crystal; case; functional; remark; isotropic ¹⁷⁷Hf hyperfine coupling a [MHz]; axial ¹⁷⁷Hf hyperfine coupling b (A∥ = a + 2b) [MHz]
monoclinic HfO₂; scandium-copper pair (Sc_Hf–Cuᵢ), charge -1, spin 1/2, about C1 symmetry, nucleus: Hf with 7 O at 2.09 to 2.30 Å and 1 Cu at 2.58 Å, 2.58 Å from the atom with the most spin; DD-PBE0 on HSE06 geometries; "hardly checked against measurements for such a metal; this charge is never the stable one; the orbital term is left out, and may be large; the isotropic part lacks core polarization"; 29.6; 8.60